First-principles data

A C atom (in C2H5Al; bonded to 3 H and Al) of the adsorbed product of the step O-AlMe2* + H → O-AlMe(CH2)* + H2 (earlier: AlMe3 monomer binds at O-H and loses Me as CH4) on α-cristobalite SiO2(101) with 4.9 single silanols per nm² (coverage 0.61 per nm²) was studied in HSE06 ΔSCF on r2SCAN+rVV10 geometries (remark: not checked against measurements; the product may have lower forms), where its chemical shift of the carbon 1s binding energy relative to carbon bound to 3 H and Al in vapour-phase trimethylaluminium equals -0.27 eV.